Relaxed structures from a DFT study of atomic Cl adsorbed on Si-terminated Mo3Si(110) precovered with 3.7 PF3 per nm²

They can include metastable forms and reference structures, such as a clean host or a free molecule. Learned potentials proposed many of the starting structures, and made any amorphous part.

A slab (ClF15Mo48P5Si24), relaxed in rev-vdW-DF2 with the first 32 atoms held:
93
Lattice="11.9807 0 0 -3.9936 11.2955 0 0 0 22.5" pbc="T T F"
Si 5.99 0 6
Si 9.984 1.412 6
Si 1.997 2.824 6
Si 5.99 4.236 6
Si -1.997 5.648 6
Si 1.997 7.06 6
Si 5.99 8.472 6
Si -1.997 9.884 6
Mo 0.499 0.706 6.865
Mo 3.494 0.706 6.865
Mo -0.499 3.53 6.865
Mo 8.486 3.53 6.865
Mo 4.493 6.354 6.865
Mo 7.488 6.354 6.865
Mo 0.499 9.178 6.865
Mo 3.494 9.178 6.865
Mo 7.987 0.706 7.729
Mo 5.99 2.118 7.729
Mo 3.994 3.53 7.729
Mo 1.997 4.942 7.729
Mo 0 6.354 7.729
Mo -1.997 7.766 7.729
Mo 7.987 9.178 7.729
Mo 5.99 10.589 7.729
Mo 1.498 2.118 8.594
Mo 10.483 2.118 8.594
Mo 6.489 4.942 8.594
Mo 9.485 4.942 8.594
Mo 2.496 7.766 8.594
Mo 5.491 7.766 8.594
Mo -1.498 10.589 8.594
Mo 1.498 10.589 8.594
Si 0.004 0.002 9.444
Si 3.998 1.417 9.438
Si 7.998 2.82 9.435
Si 0.007 4.229 9.437
Si 3.994 5.655 9.426
Si 7.982 7.057 9.427
Si -0.003 8.479 9.433
Si 3.986 9.884 9.443
Mo 9.455 0.615 10.325
Mo 6.548 0.782 10.326
Mo 5.459 3.433 10.319
Mo 2.548 3.609 10.32
Mo 1.407 6.295 10.306
Mo -1.412 6.415 10.305
Mo -2.556 9.101 10.315
Mo 6.512 9.285 10.31
Mo 10.003 3.536 11.118
Mo 8.001 4.946 11.135
Mo 5.987 6.359 11.137
Mo 0.005 10.601 11.143
Mo 2.003 0.712 11.152
Mo -0.003 2.108 11.161
Mo 3.973 7.763 11.153
Mo 1.974 9.168 11.151
Mo 3.579 5.066 12.026
Mo 8.399 7.641 12.021
Mo 7.594 2.302 12.073
Mo 4.357 10.424 12.229
Mo 4.434 2.033 12.315
Mo 0.419 4.782 12.253
Mo -0.428 7.898 12.265
Mo 7.57 10.707 12.308
Si 6.072 8.545 12.647
Si -2.038 9.836 12.643
Si 6.018 0.085 12.67
Si 9.966 1.343 12.698
Si 2.068 2.866 12.665
Si 5.938 4.19 12.663
Si -1.943 5.746 12.653
Si 1.927 6.946 12.663
Cl 8.857 2.306 14.385
P 0.295 4.387 14.619
P -0.401 8.184 14.639
P 4.007 9.98 14.564
P 4.518 2.206 14.681
P 7.823 10.721 14.677
F 2.816 8.994 14.903
F 0.019 2.902 15.097
F -0.036 9.621 15.187
F 1.081 0.201 15.263
F 4.012 3.509 15.418
F 5.089 9.219 15.444
F 3.694 1.156 15.519
F 5.881 2.073 15.465
F -0.841 5.048 15.506
F -1.687 7.93 15.514
F 7.99 9.386 15.496
F 10.737 0.096 15.619
F 1.505 4.697 15.575
F 0.61 7.385 15.559
F 3.656 11.084 15.631

A slab (ClF15Mo48P5Si24), relaxed in rev-vdW-DF2 with the first 32 atoms held:
93
Lattice="11.9807 0 0 -3.9936 11.2955 0 0 0 22.5" pbc="T T F"
Si 5.99 0 6
Si 9.984 1.412 6
Si 1.997 2.824 6
Si 5.99 4.236 6
Si -1.997 5.648 6
Si 1.997 7.06 6
Si 5.99 8.472 6
Si -1.997 9.884 6
Mo 0.499 0.706 6.865
Mo 3.494 0.706 6.865
Mo -0.499 3.53 6.865
Mo 8.486 3.53 6.865
Mo 4.493 6.354 6.865
Mo 7.488 6.354 6.865
Mo 0.499 9.178 6.865
Mo 3.494 9.178 6.865
Mo 7.987 0.706 7.729
Mo 5.99 2.118 7.729
Mo 3.994 3.53 7.729
Mo 1.997 4.942 7.729
Mo 0 6.354 7.729
Mo -1.997 7.766 7.729
Mo 7.987 9.178 7.729
Mo 5.99 10.589 7.729
Mo 1.498 2.118 8.594
Mo 10.483 2.118 8.594
Mo 6.489 4.942 8.594
Mo 9.485 4.942 8.594
Mo 2.496 7.766 8.594
Mo 5.491 7.766 8.594
Mo -1.498 10.589 8.594
Mo 1.498 10.589 8.594
Si 11.974 0.01 9.421
Si 3.993 1.418 9.44
Si 7.984 2.831 9.442
Si 4.001 5.644 9.438
Si 7.99 7.061 9.429
Si 0.01 8.472 9.423
Si 3.995 9.883 9.446
Si -0.006 4.231 9.453
Mo 9.396 0.657 10.312
Mo 6.549 0.777 10.317
Mo 5.439 3.449 10.321
Mo 2.523 3.617 10.325
Mo 1.475 6.242 10.31
Mo -1.432 6.423 10.321
Mo -2.556 9.085 10.303
Mo 6.537 9.264 10.319
Mo 1.983 0.697 11.097
Mo 7.998 4.966 11.143
Mo 6.013 6.375 11.141
Mo 3.999 7.76 11.148
Mo -0.001 10.585 11.127
Mo -0.012 2.118 11.166
Mo 9.977 3.532 11.162
Mo 2.004 9.164 11.151
Mo -0.411 7.884 12.024
Mo 7.569 10.715 12.027
Mo 4.385 1.927 12.083
Mo 3.611 5.087 12.234
Mo 7.573 2.268 12.261
Mo 0.402 4.81 12.302
Mo 8.432 7.692 12.311
Mo 4.403 10.446 12.257
Si 5.946 4.177 12.635
Si -2.038 9.835 12.642
Si 6.047 0.086 12.656
Si 9.919 1.305 12.674
Si 2.015 2.877 12.692
Si -1.971 5.724 12.675
Si 1.911 6.97 12.661
Si 6.052 8.526 12.669
Cl 3.108 1.879 14.38
P 7.646 2.632 14.627
P 3.972 5.451 14.58
P 4.2 10.137 14.619
P 0.123 4.669 14.665
P 8.578 7.94 14.67
F 5.165 6.428 14.936
F 7.985 4.1 15.109
F 3.647 8.732 15.079
F -1.066 3.751 15.166
F -2.002 7.943 15.401
F 7.997 9.224 15.384
F 8.711 1.906 15.549
F 6.388 2.384 15.539
F 2.882 6.15 15.495
F 3.187 10.986 15.497
F 1.224 4.029 15.604
F 4.35 4.316 15.604
F -0.17 5.932 15.557
F 7.876 6.862 15.583
F 5.427 10.238 15.599

A slab (ClF15Mo48P5Si24), relaxed in rev-vdW-DF2 with the first 32 atoms held:
93
Lattice="11.9807 0 0 -3.9936 11.2955 0 0 0 22.5" pbc="T T F"
Si 5.99 0 6
Si 9.984 1.412 6
Si 1.997 2.824 6
Si 5.99 4.236 6
Si -1.997 5.648 6
Si 1.997 7.06 6
Si 5.99 8.472 6
Si -1.997 9.884 6
Mo 0.499 0.706 6.865
Mo 3.494 0.706 6.865
Mo -0.499 3.53 6.865
Mo 8.486 3.53 6.865
Mo 4.493 6.354 6.865
Mo 7.488 6.354 6.865
Mo 0.499 9.178 6.865
Mo 3.494 9.178 6.865
Mo 7.987 0.706 7.729
Mo 5.99 2.118 7.729
Mo 3.994 3.53 7.729
Mo 1.997 4.942 7.729
Mo 0 6.354 7.729
Mo -1.997 7.766 7.729
Mo 7.987 9.178 7.729
Mo 5.99 10.589 7.729
Mo 1.498 2.118 8.594
Mo 10.483 2.118 8.594
Mo 6.489 4.942 8.594
Mo 9.485 4.942 8.594
Mo 2.496 7.766 8.594
Mo 5.491 7.766 8.594
Mo -1.498 10.589 8.594
Mo 1.498 10.589 8.594
Si 3.981 1.418 9.431
Si 7.985 2.821 9.445
Si 3.989 5.642 9.443
Si 7.989 7.048 9.421
Si 0.001 8.466 9.448
Si 3.986 9.877 9.42
Si 7.981 11.293 9.43
Si -0.004 4.22 9.451
Mo 9.427 0.633 10.32
Mo 6.523 0.802 10.317
Mo 5.429 3.452 10.317
Mo 2.516 3.624 10.337
Mo 1.444 6.269 10.311
Mo -1.404 6.398 10.312
Mo -2.544 9.089 10.31
Mo 6.553 9.266 10.303
Mo 1.975 0.688 11.11
Mo 7.999 4.936 11.146
Mo 6.003 6.361 11.132
Mo 3.998 7.765 11.149
Mo 1.993 9.182 11.15
Mo -0.001 10.594 11.13
Mo -0.011 2.089 11.16
Mo 9.98 3.515 11.163
Mo 8.405 7.647 12.028
Mo 4.405 10.471 12.023
Mo 4.387 1.937 12.079
Mo 3.646 5.135 12.233
Mo 7.565 2.214 12.296
Mo 0.407 4.777 12.283
Mo -0.423 7.909 12.26
Mo 7.548 10.684 12.295
Si 5.964 4.144 12.641
Si 1.911 6.966 12.638
Si 6.042 8.547 12.649
Si 6.05 0.065 12.676
Si 9.933 1.34 12.688
Si 2.01 2.857 12.687
Si -1.954 5.749 12.661
Si -2.056 9.843 12.65
Cl 3.109 1.952 14.401
P 0.092 4.396 14.616
P 4.107 5.593 14.565
P -0.345 8.27 14.626
P 7.502 2.218 14.67
P 7.496 10.5 14.665
F 5.502 6.27 14.899
F -0.429 2.955 15.016
F 0.13 9.704 15.104
F 8.372 3.327 15.387
F 3.234 6.641 15.37
F 7.888 9.151 15.385
F 0.447 0.169 15.494
F 7.975 0.979 15.521
F 6.156 2.463 15.459
F -0.957 5.199 15.494
F -1.619 8.136 15.54
F 6.168 10.751 15.478
F 1.286 4.476 15.647
F 0.636 7.448 15.557
F 4.155 4.484 15.678

A slab (ClF15Mo48P5Si24), relaxed in rev-vdW-DF2 with the first 32 atoms held:
93
Lattice="11.9807 0 0 -3.9936 11.2955 0 0 0 22.5" pbc="T T F"
Si 5.99 0 6
Si 9.984 1.412 6
Si 1.997 2.824 6
Si 5.99 4.236 6
Si -1.997 5.648 6
Si 1.997 7.06 6
Si 5.99 8.472 6
Si -1.997 9.884 6
Mo 0.499 0.706 6.865
Mo 3.494 0.706 6.865
Mo -0.499 3.53 6.865
Mo 8.486 3.53 6.865
Mo 4.493 6.354 6.865
Mo 7.488 6.354 6.865
Mo 0.499 9.178 6.865
Mo 3.494 9.178 6.865
Mo 7.987 0.706 7.729
Mo 5.99 2.118 7.729
Mo 3.994 3.53 7.729
Mo 1.997 4.942 7.729
Mo 0 6.354 7.729
Mo -1.997 7.766 7.729
Mo 7.987 9.178 7.729
Mo 5.99 10.589 7.729
Mo 1.498 2.118 8.594
Mo 10.483 2.118 8.594
Mo 6.489 4.942 8.594
Mo 9.485 4.942 8.594
Mo 2.496 7.766 8.594
Mo 5.491 7.766 8.594
Mo -1.498 10.589 8.594
Mo 1.498 10.589 8.594
Si 0.007 0.001 9.433
Si 3.997 1.421 9.442
Si 7.999 2.832 9.433
Si 0.001 4.227 9.448
Si 3.989 5.655 9.437
Si 7.99 7.054 9.427
Si -0.003 8.471 9.435
Si 3.987 9.886 9.442
Mo 9.461 0.608 10.315
Mo 6.55 0.786 10.314
Mo 5.424 3.471 10.316
Mo 2.539 3.619 10.319
Mo 1.437 6.28 10.318
Mo -1.407 6.404 10.31
Mo -2.553 9.095 10.315
Mo 6.512 9.286 10.306
Mo 2.003 0.707 11.143
Mo 5.997 6.377 11.104
Mo 3.986 7.777 11.147
Mo 1.98 9.169 11.149
Mo -0.001 10.59 11.141
Mo 0.001 2.097 11.153
Mo 9.991 3.513 11.164
Mo 7.983 4.943 11.155
Mo 7.57 2.246 12.03
Mo 8.396 7.639 12.024
Mo 3.599 5.141 12.098
Mo 4.447 2.027 12.283
Mo 0.413 4.767 12.252
Mo -0.436 7.88 12.279
Mo 4.377 10.458 12.255
Mo 7.594 10.703 12.265
Si 6.018 0.072 12.648
Si 2.086 2.878 12.649
Si -1.947 5.735 12.65
Si -2.025 9.827 12.641
Si 9.899 1.316 12.68
Si 5.968 4.183 12.701
Si 1.919 6.974 12.676
Si 6.069 8.552 12.655
Cl 4.834 5.273 14.397
P 0.283 4.325 14.609
P 4.032 10.19 14.614
P 7.893 10.804 14.639
P 4.55 1.946 14.67
P -0.545 8.028 14.661
F 0.03 2.827 15.053
F 2.78 9.324 15.057
F 1.183 0.272 15.181
F -0.362 9.438 15.339
F 4.336 0.553 15.377
F 5.87 2.355 15.434
F -1.841 7.592 15.446
F -0.88 4.931 15.5
F 5.079 9.431 15.529
F 8.046 9.494 15.501
F 7.788 0.129 15.565
F 10.837 0.238 15.574
F 3.53 2.746 15.57
F 1.479 4.648 15.577
F 0.512 7.274 15.568
